DFT results

1. (2×1)-reconstructed Si0.5Ge0.5(100) with each dimer atom capped by a single H, C atom (in C4F6; bonded to 2 F and C, and to Si of the surface) of reacted hexafluorobutadiene (inserted into a surface Ge-Si bond), at a coverage of 0.82/nm²: r²SCAN+rVV10 (remark: one random arrangement of the alloy; other products may be lower) internuclear distance of the carbon-fluorine bond 1.38 Å, length of the C–C bond 1.48 Å, r(C_ads–Si_surf) 1.95 Å, perpendicular height above the outermost heavy atom of the adsorbate-free substrate 1.6 Å